DFT results

At the r²SCAN+rVV10 level, Pt3Te4 (#164) shows a net magnetic moment of 0.00 μB/atom.
At the DFT-r2SCAN level, Sc7Zn3B10 (#38) shows a net magnetic moment of 0.00 μB/atom.